Computed values

| compound | symmetry | case | functional | remark | result |
|---|---|---|---|---|---|
| K<sub>5</sub>AuP<sub>2</sub> (10-10) surface | P6<sub>3</sub>/mmc, #194 | top layer half a layer of K, then K<sub>3</sub>AuP<sub>2</sub>, from the bulk band edges | r²SCAN+rVV10 | - | E<sub>vac</sub> − E<sub>VBM</sub> 1.83 eV |
| TlSe-type In<sub>0.5</sub>Ga<sub>0.5</sub>Se | - | neutral vacancy on the indium sublattice (VIn), In-rich regime | r²SCAN+rVV10 | Another defect let the crystal relax to a form that is 35 meV per atom lower, so the crystal is unstable at 0 K, and these numbers are for the undistorted form | formation enthalpy 0.34 eV |
| SrCu<sub>2</sub>Sn<sub>2</sub> | C2/m, #12 | neutral vacancy on the copper sublattice (VCu), Cu-rich regime | r²SCAN | - | formation energy before relaxation 0.84 eV; net moment change 0.0 μ_B |
| Cs<sub>2</sub>H<sub>2</sub>SiP<sub>4</sub>O<sub>14</sub> (0 0 1) surface | P-1, #2 | top layer O, then Cs, from the bulk band edges | r²SCAN | - | electron affinity (EA) 0.80 eV |
| tetragonal scheelite BiVO4 | I41/a | Cr on V's site | HSE | - | (+/0) level relative to the valence band maximum 1.60 eV; (+/0) level's depth below the conduction band minimum 1.69 eV; (0/-) level relative to the valence band maximum 1.64 eV; (0/-) level's depth below the conduction band minimum 1.65 eV |
| wurtz-stannite AgCd<sub>2</sub>GaS<sub>4</sub> | - | gallium-on-cadmium antisite (GaCd) | HSE | further charges may be stable | (+/0) level relative to the valence band maximum 2.19 eV; (+/0) level's depth below the conduction band minimum 0.03 eV |
| zircon-type CeSiO<sub>4</sub> | - | vacancy on the cerium sublattice (VCe) | r²SCAN with HSE06 band edges | - | number of unpaired electrons in the +2 charge state 0.00; number of unpaired electrons in the 0 charge state 2; number of unpaired electrons in the -2 charge state 0.00; number of unpaired electrons in the -4 charge state 0.00 |
| Ba<sub>2</sub>Sn<sub>3</sub>O<sub>8</sub> | C2/m, #12 | tin-on-barium antisite (SnBa) | r²SCAN with HSE06 band edges | further charges may be stable | E<sub>ZPL</sub> (electron capture, initial charge +2) 2.14 eV; Franck-Condon shift d<sub>FC</sub> for capture of an electron by a center of charge +2 1.42 eV; mean energy of the phonons coupled to electron capture by a center of charge +2 29 meV; HR factor S, lower limit (e⁻ capture, charge state +2) 49.9; classical energy barrier to non-radiative electron capture by the defect in charge state +2 0.09 eV; emission peak energy for radiative electron capture in charge state +2 0.71 eV |